First-principles data

Q: What does PET-OMAD-S+D3(BJ) (machine-learned potential) give for KMgLaWO6 (space group F-43m, cubic) (remark: without LO-TO splitting)?
A: The highest phonon wavenumber at q = 0 (without LO–TO splitting) is 873 cm^-1.